Formula	Space group	Theory	net magnetization [μB/atom]
CaTeO3	#4	r2SCAN+rVV10	0.00
Ta3W2	I4/mmm	r2SCAN+rVV10	0.00
Sc7Ge2Te2	Imm2	GGA-PBEsol	0.00
Ni3Y4Ge	#6	r²SCAN	0.00
TiScAs	#139	r²SCAN	0.00
Th4B2C5	#12	r²SCAN	0.00
Ta3Mo5	Immm	r²SCAN	0.00
Sr2Sb2O7	#74	r²SCAN	0.00
Pb2Sb2O7	#46	r2SCANh	0.00
Sc5Co4Ag	P4/mmm	r²SCAN	0.00
ZrTe4	P4/mcc	optB86b-vdW	0.00
Ni2CoTa	#38	r²SCAN	0.00